| crystal | space group | system | functional | remark | result |
|---|---|---|---|---|---|
| an O vacancy near the interface of HfO2 on GaN(0001) | - | 1.9 Å into the amorphous HfO2 from interface 2, the N face, (000-1), of GaN against HfO2, at a site bonded to 2 Hf | HISS | one site in one model; one charge is only metastable; the glass itself may hold the carrier; a nearby site is lower; a lower state of another sort isn't counted; includes a wider rearrangement of the stack; not converged with the cell's size; a lower structure may be missing; the same calculation in HSE06 missed its lab check | transition level above valence band of GaN (+2/+1) 4.40 eV |
| 2H-MoS2 | P63/mmc | F on S's site, net spin 0 μB at charge +1 and 1 μB at charge 0 | DFT (r2SCAN) | the carrier changes its orbital on the way; such barriers missed their lab check, and real ones can be far lower | Marcus capture barrier (electron capture at charge +1) 0.05 eV; classical capture barrier from the configuration-coordinate curves (hole capture at charge 0) 0.01 eV; Marcus capture barrier (hole capture at charge 0) 0.01 eV |